| Crystal | System | Method | Remark | E_form (E_F = electrode Fermi level, μ referenced to molecular N2) [eV] |
|---|---|---|---|---|
| TiN(111)/m-HfO2(001)/TiN(111) stack with an interstitial N | interface #1, 1.4 Å from the electrode's outermost atomic layer, 6.3×10¹³/cm² | LAK | one site in one model; not checked against measurements | -2.97 |